Computed values

β-phase Si3N4(0001) at coverages of 6.0 NH2 nm⁻² and 6.0 NH nm⁻², reaction N-SiH2(NEt2)* + NH2 → N-SiH2(NEtCHMe)* + NH3 (hydrogen abstraction by a radical; following N-H* + SiH2(NEt2)2 → N-SiH2(NEt2)* + HNEt2; the grafted Si is bonded to one NH of the surface), 1.50 nm² surface cell
functional: RPBE//r²SCAN+rVV10
remark: not checked against measurements; no other adsorption site was searched
adsorption energy before reaction (negative if bound): -0.06 eV

bare (101) surface of anatase TiO2, etch step F2(g) → F (on 1 O) + F (on 1 Ti) (F2 breaking its F-F bond), 1.16 nm² supercell
functional: rev-vdW-DF2//r²SCAN+rVV10
remark: not checked against measurements
adsorption energy before reaction (negative if bound): -0.22 eV
reaction energy (from the separated reactants to the product): -1.97 eV

amorphous-phase SiO2, θ(F) = 4.1 nm⁻², etch step (*O)2SiF2 + Cl(g) → (*O)SiClF2 + *O• (Cl• breaking the Si-O back bond, from the Si side; once the site has reacted with 1 HF), initial Si site coordination: 2 F at 1.56/1.57 Å + 2 O at 1.60/1.60 Å, A_cell = 1.45 nm²
functional: RPBE//r²SCAN+rVV10
remark: not checked against measurements; one patch of a glass that a learned potential made; one site of one small amorphous model; the surface is metastable, as it has a lower form; without the halogen atom's spin-orbit coupling
adsorption energy before reaction (negative if bound): 0.08 eV

Si(110), with one F on each top Si atom, etch step (*Si)(*SiF)2SiF + F2(g) → (*Si)(*SiF)SiF2 + *SiF2 (F2 breaking the Si-Si chain bond), 1.25 nm² cell
functional: RPBE//r²SCAN+rVV10
remark: not checked against measurements
adsorption energy before reaction (negative if bound): 0.10 eV

a-Si2N2O (1.7 NH2 nm⁻², 3.4 OH nm⁻², 3.4 NH nm⁻²), etch step (*N)(*O)2SiF + HF(g) → (*N)(*O)SiF2 + *OH (HF breaking the Si-O back bond, with a neighbouring group of the surface as the proton's relay), initial d(Si–F) = 1.59 Å, d(Si–O) = 1.62 and 1.62 Å, d(Si–N) = 1.70 Å at the reacting Si, cleaved bond 1.62 Å, cell area 1.18 nm²
functional: rev-vdW-DF2//r²SCAN+rVV10
remark: not checked against measurements; one patch of a glass that a learned potential made; one site of one small amorphous model; the surface is metastable, as it has a lower form
adsorption energy before reaction (negative if bound): -0.79 eV
reaction energy (from the separated reactants to the product, at the best site found): -0.40 eV

hydroxylated hexagonal La2O3(0001), with 10.0 OH per nm², reaction O-TaCl4* + H2O → O-TaCl3(OH)* + HCl (co-reactant's ligand exchange; following O-H* + TaCl5 → O-TaCl4* + HCl; the grafted Ta is bonded to two O of the surface; one surface proton has also moved), 1.20 nm² cell
functional: RPBE//r²SCAN+rVV10
remark: not checked against measurements; that state lies past the path's highest saddle
adsorption energy before reaction (negative if bound): -0.34 eV

Cl-terminated Si0.5Ge0.5(100)-(2×1) with one Cl per dimer atom, etch step H(g) → H (on the site's neighbour Si), with the surface's Si-Si parted (the first reaction of H• near the Ge-Si back bond of (*Ge)(*Si)(*SiCl)GeCl), near the site: one Si that starts bonded to Si at 2.35, Si at 2.37, Si at 2.38 and Ge at 2.41 Å, 1.22 nm² cell
functional: rev-vdW-DF2//r²SCAN+rVV10
remark: not checked against measurements; one random arrangement of the alloy
adsorption energy before reaction (negative if bound): -0.07 eV
reaction energy (from the separated reactants to the product): -1.14 eV

pristine monoclinic HfO2(001), etch step CH2F2(g) → CH2F (on 1 Hf and 1 O) + F (on 2 Hf), with the surface's Hf-O parted (CH2F2 breaking its C-F bond), surface unit cell of 1.06 nm²
functional: HSE06-D3(BJ)//r²SCAN+rVV10
remark: not checked against measurements; the surface is metastable, as it has a lower form
adsorption energy before reaction (negative if bound): -0.66 eV
reaction energy (from the separated reactants to the product): -3.33 eV

H-terminated Ge(110) (one H per surface Ge atom), etch step (*Ge)(*GeH)2GeF + HCl(g) → (*GeH)2GeClF + *GeH (HCl breaking the Ge-Ge back bond), 1.36 nm² supercell
functional: HSE06-D3(BJ)//r²SCAN+rVV10 with a ωB97M-V cluster correction
remark: not checked against measurements
adsorption energy before reaction (negative if bound): -0.31 eV
reaction energy (from the separated reactants to the product): -0.23 eV

GaP (110) surface, no adsorbates, etch step XeF2(g) → F (on 1 Ga) + XeF (near the surface, with no covalent bond to it) (XeF2 breaking its Xe-F bond), surface unit cell of 1.25 nm²
functional: RPBE//r²SCAN+rVV10
remark: not checked against measurements
adsorption energy before reaction (negative if bound): -0.15 eV
reaction energy (from the separated reactants to the product): -0.72 eV

a-Al2O3 with 7.2 OH/nm², reaction O-H* + AlMe3 → O-AlMe2* + CH4 (first ligand exchange), surface cell area 1.11 nm²
functional: RPBE//r²SCAN+rVV10
remark: not checked against measurements; one patch of a glass that a learned potential made
adsorption energy before reaction (negative if bound): -0.73 eV
reaction energy (from the separated reactants to the separated products): -2.28 eV
reaction energy (from the separated reactants to the adsorbed products, before desorption): -2.17 eV
desorption energy of the gaseous product: -0.11 eV

HfF4 (100), ligand transfer F* + BCl3 → Cl* + BFCl2, which hands Cl to a top Hf atom (originally bonded to 6 F; already with 1 Cl in place of as many F), surface unit cell of 1.52 nm²
functional: rev-vdW-DF2//r²SCAN+rVV10
remark: not checked against measurements
adsorption energy before reaction (negative if bound): -0.32 eV
reaction energy (from the separated reactants to the separated products): 0.05 eV
reaction energy (from the separated reactants to the adsorbed products, before desorption): -0.17 eV
desorption energy of the gaseous product: 0.23 eV

CuCl (110), ligand transfer Cl* + HI → I* + HCl, which hands I to a top Cu atom (originally bonded to 3 Cl), surface unit cell of 1.60 nm²
functional: r²SCAN+rVV10
remark: not checked against measurements; the whole slab distorted, so it may not be the real surface
adsorption energy before reaction (negative if bound): -0.47 eV
reaction energy (from the separated reactants to the separated products): -0.45 eV
reaction energy (from the separated reactants to the adsorbed products, before desorption): -0.29 eV
reaction energy (from the separated reactants to the separated products, in the surface's lowest form found): -0.56 eV

otherwise uncovered (110) surface of InSb, reaction PH3(g) + CH3* → PH2* + CH4(g) (exchange with a surface group; the molecule's H atom bonds to the surface group's C atom, and the rest of the molecule stays on the surface) at a surface In atom, H on an adjacent Sb, 1.80 nm² surface cell
functional: ωB97M-V//r²SCAN+rVV10
remark: not checked against measurements
adsorption energy before reaction (negative if bound): -0.70 eV
reaction energy (from the separated reactants to the separated products): -0.58 eV
reaction energy (from the separated reactants to the adsorbed products, before desorption): -0.86 eV
desorption energy of the gaseous product: 0.28 eV

unpassivated clean GaSb(110) surface, reaction Zn(CH3)2(g) → ZnCH3* + CH3* (dissociative adsorption; ZnCH3 goes to the Sb atom and CH3 to the Ga atom) at two bonded surface atoms (bare Ga and bare Sb), surface cell area 1.58 nm²
functional: r²SCAN+rVV10
remark: not checked against measurements
adsorption energy before reaction (negative if bound): -0.70 eV
reaction energy (from the separated reactants to the product): -1.20 eV

4H-SiC(0001), with one H on each top Si atom, etch step (*C)3Si• + CH3Cl(g) → (*C)3SiCl + CH3(g) (the dangling bond taking Cl from CH3Cl), 0.98 nm² cell
functional: HSE06-D3(BJ)//r²SCAN+rVV10
remark: not checked against measurements; on the hexagonally stacked one of this polytype's two terraces
adsorption energy before reaction (negative if bound): -0.24 eV
reaction energy (from the separated reactants to the separated products): -1.17 eV
reaction energy (from the separated reactants to the adsorbed products, before desorption): -1.28 eV
desorption energy of the gaseous product: 0.11 eV